Formula  System  Functional  Remark  C–O distance in the transition state, breaking bond [Å]  Magnitude of the TS imaginary frequency with the slab atoms held fixed [cm-1]  net Bader charge of the adsorbate at the transition state [e]  ZPE(TS) − ZPE(reactant state) [eV]
cleavage of adsorbed CH$_2$C(CH$_2$)CH$_2$O into a surface-bound trimethylenemethane ligand and one oxygen adatom on Ru(10$\bar{1}$1)  tmm: trimethylenemethane  rev-vdW-DF2  -  1.93  464  -1.07  -0.09
CH$_3$C(O)$_2$CHC(CH$_3$)O(ad) → acac(ad) + O(ad) on iridium (111)  acac: acetylacetonate  rev-vdW-DF2  -  1.75  255  -1.28  -0.05
COOH* dissociation into CO* + OH* on ScSi(010) with a mixed Sc/Si termination (c < a < b)  -  rev-vdW-DF2  the saddle is mainly another motion than the bond's breaking  1.45  127  -0.79  -0.04